Crystal  Symmetry  Method  Result
Zn2Ga3  C2/m  DFT-r2SCAN  plasma frequency 10.36 eV; Fermi velocity v_F (rms) 14.4 ×10⁵ m/s; electrical resistivity times electron MFP 7.09 ×10⁻¹⁶ Ω m²; minimum plasma frequency 9.60 eV; largest intraband plasma frequency 11.33 eV; best-axis ρλ 6.15 ×10⁻¹⁶ Ω m²
Zn7PdCa2  P-4m2, No. 115  DFT-r2SCAN  unscreened Drude plasma frequency ħω_p 5.87 eV; minimum unscreened plasma energy over polarizations 4.02 eV; ħω of the lowest plasmon 10.82 eV; LSPR quality factor −ε′/ε″ (λ = 633 nm) 2.1; solar absorptance of an opaque sample 20 %; visible light transmittance of a 10 nm film 39 %
WZrSrO6  P-31c, No. 163  DFT-r2SCAN  unsigned quadrupole coupling constant (QCC) of Zr 17.1 MHz; highest Zr NQR frequency 5.14 MHz; EFG V_zz (W) 0.37 ×10²¹ V/m²; η of the EFG at W 0.00; EFG V_zz (O) -1.28 ×10²¹ V/m²; η of the EFG at O 0.92
CeYO2Br2  P4mm  r2SCAN+rVV10  m_e* in the ab plane 1.7 m_0
SnGaRu2  P4/mmm, No. 123  DFT-r2SCAN  EFG V_zz (Ru) -0.75 ×10²¹ V/m²; η of the EFG at Ru 0.57; unsigned quadrupole coupling constant (QCC) of Ru 8.33 MHz; highest Ru NQR frequency 2.37 MHz; EFG V_zz (Ga) -0.83 ×10²¹ V/m²; η of the EFG at Ga 0.00
Pt3Ni5  P4/mmm, No. 123  DFT-r2SCAN  mean net atomic charge of Ni from Bader analysis 0.25 e; mean net atomic charge of Pt from Bader analysis -0.42 e
AlZr6Te2  P-62m, No. 189  DFT-r2SCAN  mean net atomic charge of Zr from Bader analysis 0.83 e; mean net atomic charge of Al from Bader analysis -1.54 e; mean net atomic charge of Te from Bader analysis -1.72 e
AuAg3S2  I4_132, No. 214  r2SCAN shifted to the HSE06 gap  direct absorption coefficient at 589 nm 14 per μm; photovoltaic efficiency limit of a 0.5 μm film from direct optical transitions 26.8 %